First-principles data

## Ga-1212 (Sr2YCu2GaO7)
r2SCAN and HSE06 results
square of the largest thickness-shear coupling factor k: 1.2 %
maximum effective transverse piezoelectric stress constant of a clamped thin film: 0.40 C/m2
highest figure of merit for piezoelectric energy harvesting: 1.4 GPa

## Mn2ZrF8 (No. 82)
r2SCAN+U and HSE06 results
square of the largest thickness-shear coupling factor k: 2.7 %
maximum effective transverse piezoelectric stress constant of a clamped thin film: 0.80 C/m2
highest figure of merit for piezoelectric energy harvesting: 7.2 GPa

## BiS2 (No. 4)
r2SCAN+rVV10 and r2SCAN results
square of the largest thickness-shear coupling factor k: 0.5 %
maximum effective transverse piezoelectric stress constant of a clamped thin film: 0.15 C/m2
highest figure of merit for piezoelectric energy harvesting: 0.1 GPa

## BaSrZn2O2Se2 (P3m1)
r2SCAN results
square of the largest thickness-shear coupling factor k: 4.2 %
maximum effective transverse piezoelectric stress constant of a clamped thin film: 0.40 C/m2
highest figure of merit for piezoelectric energy harvesting: 1.6 GPa

## RuAsP (No. 31)
r2SCAN results
square of the largest thickness-shear coupling factor k: 0.0 %
maximum effective transverse piezoelectric stress constant of a clamped thin film: 0.16 C/m2
highest figure of merit for piezoelectric energy harvesting: 0.1 GPa

## SmBS3 (No. 33)
r2SCAN results
square of the largest thickness-shear coupling factor k: 2.6 %
maximum effective transverse piezoelectric stress constant of a clamped thin film: 0.32 C/m2
highest figure of merit for piezoelectric energy harvesting: 0.94 GPa

## LiZnPS4 (No. 82)
r2SCAN results
square of the largest thickness-shear coupling factor k: 1.2 %
maximum effective transverse piezoelectric stress constant of a clamped thin film: 0.22 C/m2
highest figure of merit for piezoelectric energy harvesting: 0.75 GPa

## SrWN3 (No. 1)
r2SCAN results
square of the largest thickness-shear coupling factor k: 16.1 %
maximum effective transverse piezoelectric stress constant of a clamped thin film: 1.37 C/m2
highest figure of merit for piezoelectric energy harvesting: 10.7 GPa

## CuGaSnS4 (No. 82)
r2SCAN results
square of the largest thickness-shear coupling factor k: 1.7 %
maximum effective transverse piezoelectric stress constant of a clamped thin film: 0.29 C/m2
highest figure of merit for piezoelectric energy harvesting: 0.86 GPa

## ZnAl2Se4 (I-4)
r2SCAN results
square of the largest thickness-shear coupling factor k: 0.3 %
maximum effective transverse piezoelectric stress constant of a clamped thin film: 0.10 C/m2
highest figure of merit for piezoelectric energy harvesting: 0.1 GPa

## AgCd2GaS4 (No. 31)
r2SCAN results
square of the largest thickness-shear coupling factor k: 4.1 %
maximum effective transverse piezoelectric stress constant of a clamped thin film: 0.43 C/m2
highest figure of merit for piezoelectric energy harvesting: 2.2 GPa

## VRhSn (No. 216)
r2SCAN results
square of the largest thickness-shear coupling factor k: 12.2 %
maximum effective transverse piezoelectric stress constant of a clamped thin film: 2.17 C/m2
highest figure of merit for piezoelectric energy harvesting: 11.4 GPa